When Co<sub>2</sub>Ni<sub>2</sub>Cu<sub>3</sub> in Imm2, No. 44 (at 4 GPa) is calculated with HISS, the calculated band gap E<sub>g</sub> is 0.00 eV.
We ran DFT-PBEsol on Hf<sub>2</sub>CN<sub>4</sub> in P-3m1, No. 164 and found that its calculated band gap E<sub>g</sub> is 2.46 eV.
We ran HSE06+D3 on AuAsS in Pca2<sub>1</sub>, No. 29 (+3% biaxial strain in the (001) plane) and found that its calculated band gap E<sub>g</sub> is 1.04 eV.
We ran DFT-HSE06 on ZrGeO4 in I41/a and found that its calculated band gap E<sub>g</sub> is 5.85 eV.